Calculated properties

Crystal  Space group  Theory  Magnetic moment per atom [μB/atom]
K2Li3InS4  P42/mcm  PBE  0.00
BPO4  Cc  PBE0  0.00
AgMgAlF6  Pmc21  r2SCAN  0.00
Cs2CuIrBr6  Fm-3m  r²SCAN+rVV10  0.00
Mn2Rh3Ge  I4/mmm  r²SCAN+rVV10  1.52
NaCdVO4  Cmcm  PBE  0.00
RbNaSb2O6  P-31m  r²SCAN+rVV10  0.00
Cu3Hg(OH)6Cl2  R-3m  r2SCAN  0.00
Cs2Po  Pnma  optB86b-vdW  0.00
Sr3N2Te  P21/c  r2SCAN  0.00
HfGeS  I4/mmm  r2SCAN  0.00
HfTaGe  P4/nmm  PBE  0.00
L12 Pt3In  Pm-3m  r2SCAN  0.00
MgSe  P42/mnm  HSEsol  0.00
Li2MgHfO4  P2/m  r2SCAN  0.00
Na2HgCl4  Cmmm  r²SCAN+rVV10  0.00